Computed values

With DFT (r2SCAN), we obtain for the ZnTi$_2$N MAX phase (10$\bar{1}$0) surface (7.8 Å slab) a N(E) within ~0.2 eV of E$_F$ of 0.778 states/eV per atom.

Calculations on the Co$_4$Rh (10$\bar{1}$1) surface (R$\bar{3}$m) (8.8 Å slab) with DFT (r2SCAN) yield a N(E) within ~0.2 eV of E$_F$ of 0.914 states/eV per atom, a near-E$_F$ spin polarization of -59.92 % and a max. atomic spin moment m$_s$ of 2.091 μB.

With DFT (PBEsol), we obtain for Al$_4$Np (Imma) (remark: not the ground state) a N(E) within ~0.2 eV of E$_F$ of 1.711 states/eV per atom, a near-E$_F$ spin polarization of 76.95 % and a max. atomic spin moment m$_s$ of 3.438 μB.

With HSE12, we obtain for the SnSr$_4$P (101) surface (P4/mmm) (17.4 Å slab) a N(E) within ~0.2 eV of E$_F$ of 0.383 states/eV per atom.

Calculations on ScYSi (I4/mmm) with DFT (r2SCAN) yield a N(E) within ~0.2 eV of E$_F$ of 1.103 states/eV per atom.

Calculations on BiIn (P4/nmm) with DFT (LDA) yield a N(E) within ~0.2 eV of E$_F$ of 0.297 states/eV per atom and an average electron speed at the Fermi level of 6.517 10⁵ m/s.

With r2SCAN+SOC, we obtain for the Zn$_2$Pd$_8$Sb (110) surface (C2/m) (11.6 Å slab) a N(E) within ~0.2 eV of E$_F$ of 0.447 states/eV per atom.

With DFT (PBEsol), we obtain for the (10-10) surface of Zr3Co2PtAl3 (P-62m) (18.0 Å film) a N(E) within ~0.2 eV of E$_F$ of 0.715 states/eV per atom.

Calculations on the Zn$_2$PdTa (110) surface (P4/mmm) (6.1 Å slab) with optB86b-vdW (remark: doubtful: the k-mesh, or the interpolation on it, may be too coarse) yield a N(E) within ~0.2 eV of E$_F$ of 0.797 states/eV per atom.

With hybrid DFT (HSE06), we obtain for the (10-10) surface of YCuPb (P63mc) (11.8 Å film) a N(E) within ~0.2 eV of E$_F$ of 0.348 states/eV per atom.

Calculations on Al$_5$NiCoRu$_3$ (P4mm) with DFT (PBEsol) yield a N(E) within ~0.2 eV of E$_F$ of 0.568 states/eV per atom, a G$_{Hill}$ of 112.5 GPa, a Hill Young's modulus E$_H$ of 284.6 GPa, a C$_{11}$ of 313.9 GPa, a C$_{12}$ of 143.6 GPa and a C$_{13}$ of 140.0 GPa.

With hybrid DFT (HSE06), we obtain for the ZrSc$_3$ (110) surface (P4/mmm) (6.8 Å slab) a N(E) within ~0.2 eV of E$_F$ of 1.272 states/eV per atom.